First-principles data

first transition state in the aqueous cleavage of the Si-H bond of Si(OSiH3)3-H (a cluster model of silicon's native oxide) by water (helped by NH3), 3 further explicit waters, etchant at 1 mol/L, associative path; at this point: Si-O forms and H transfer
functional: B3LYP-D4/C-PCM
Si–H_LG distance (LG: leaving group): 1.470 Å
imaginary-mode frequency ν_i (magnitude): 428 cm⁻¹
length of the partially formed Si-O bond: 2.013 Å
bond angle between the attacking and departing groups: 83 deg